| Formula | Space group | System | experiment | Functional | Remark | Conduction band minimum below the vacuum level [eV] |
|---|---|---|---|---|---|---|
| ordered CdS0.8Se0.2(100) surface | Imm2 | slab thickness = 6.2 Å | - | PBEsol | - | 4.13 |
| HfGeO4(100) surface | Cmmm | slab thickness = 12.9 Å | - | PBEsol | - | 6.63 |
| Sc2GaN3(001) surface | I4/mmm | slab thickness = 13.2 Å | - | LDA | - | 3.69 |
| NiClI | R3m | isolated sheet, number of layers: 1 | - | rev-vdW-DF2 | doubtful | 6.15 |
| BN | P-6m2 | isolated sheet, number of layers: 1 | BN (cubic, F-43m): electron affinity -0.3 eV | rev-vdW-DF2 | - | 1.68 |
| rutile GeO2 | P42/mnm | (100) surface, 6.7 Å film | - | PBE | - | 6.30 |
| ordered Hf0.5Zr0.5NCl | - | indium-for-zirconium substitution in a sheet, 1 of 4 replaced | - | HSE06@PBE | doubtful | 5.93 |
| ordered Ga0.75Al0.25N(11-20) surface | P3m1 | slab thickness = 4.7 Å | - | LDA | - | 4.42 |
| O'3-NaNiO2 | C2/m | (100) surface, 5.0 Å film | - | r²SCAN | - | 6.08 |
| scheelite ZrGeO4(001) surface | - | slab thickness = 10.5 Å | - | PBEsol | - | 3.65 |
| KAlF4(100) surface | I-4m2 | slab thickness = 11.0 Å | - | LDA | - | 3.25 |
| GeSb2Se4 | R3m | isolated sheet, number of layers: 1 | - | rev-vdW-DF2 | doubtful | 5.77 |
| CsBSe3(001) surface | P2_1/c | slab thickness = 8.9 Å | - | PBE0@PBE | - | 2.15 |
| WSSe | R3m | sheet, 1 layer | - | LDA | doubtful | 4.19 |
| Ge2SeTe | Pmc21 | sheet, 2 layers | - | LDA | doubtful: the cells may differ in a second way, such as a distortion that only some of them made, so their differences needn't come from the stated change | 3.92 |
| ordered Ge0.5Si0.5O2(110) surface | I4_1md | slab thickness = 4.3 Å | - | r²SCAN+rVV10 | - | 5.12 |
| Sc2GaAlN4 | P3m1 | (11-20) surface, 8.3 Å film | - | PBE | - | 1.95 |
| HfMoN2O2(001) surface | C2/m | slab thickness = 13.0 Å | - | WC | - | 5.81 |
| ordered Hf0.5Zr0.5O2(010) surface | P2_1/m | slab thickness = 7.2 Å | - | HSE06@PBE | - | 1.64 |
| Al2NP(11-20) surface | P3m1 | slab thickness = 10.5 Å | - | PBE | - | 4.06 |
| wurtzite AlSb(10-10) surface | P6_3mc | slab thickness = 3.8 Å | AlSb (zincblende, F-43m): electron affinity 3.64 eV (300 K) | HSE06@PBE | - | 3.11 |
| hieratite (K2SiF6) | - | (110) surface plane, slab thickness = 11.7 Å | - | PBE | - | 1.57 |
| Bi4Sb2Te9 | - | neutral bismuth-on-antimony antisite in a sheet, 30-atom supercell | - | PBEsol | - | 4.38 |
| KAlMo2O8(10-10) surface | P-3m1 | slab thickness = 4.9 Å | - | PBEsol | - | 5.85 |
| antifluorite K2S(111) surface | - | slab thickness = 4.3 Å | - | r²SCAN | - | 0.89 |
| PbSe | Cmcm | isolated sheet, 2L | PbSe (Fm-3m): electron affinity 4.2 eV | HSE06@PBE | - | 3.23 |
| ordered Sn0.25Si0.75(100) surface | C2/m | film thickness: 9.9 Å, termination: H | - | rev-vdW-DF2 | - | 3.87 |
| ordered InAs0.5Sb0.5(100) surface | Pmn2_1 | slab thickness = 6.8 Å | - | PBE | - | 4.33 |
| ordered Sb2Se1.5Te1.5 | Cm | isolated sheet, 3L | - | PBE+D3(BJ) | doubtful | 4.35 |
| ordered W0.5Mo0.5O3 | Amm2 | isolated sheet, number of layers: 1 | - | rev-vdW-DF2 | doubtful | 8.85 |
| GaAl2PAs2 | Imm2 | (010) surface, 6.0 Å film | - | revPBE+D3(BJ) | - | 4.83 |
| PbSb2Te4 | R-3m | isolated sheet, number of layers: 1 | - | HSE06 | - | 4.25 |